Simulation summary

Task: estimate the DFT-HSE06 result for a Ge dangling bond (backed by two Ge and one O) with B in place of the Ge near the interface of Al2O3 on Ge(001) (0.8 Å into the Ge from interface 1, the upper (001) face of Ge against Al2O3) (remark: one site in one model; the defect moves or rebonds away from this site; not checked against measurements).
Answer: passivation reaction energy (negative if exothermic) exchanging atoms with α-rhombohedral B and Ge (Fermi level at mid-gap of Ge) -0.47 eV